Calculated properties

With HSE06@PBE, we obtain for tetragonal ordered HfGe0.5Si0.5O4 (space group #82) a computed band gap of 6.53 eV.
Calculations on the (11-20) surface of rhombohedral CoPtSi4 (space group #166) (5.9 Å thick) with PBEsol yield a computed band gap of 0.00 eV.